Calculated properties

Crystal; Symmetry; Method; Nearest neighbours (B–O) [Å]; Nearest neighbours (Mn–O) [Å]; Nearest neighbours (Mg–O) [Å]
Mg3Mn3O4(BO3)2; P1; r²SCAN+U; 1.37; 1.90; 2.00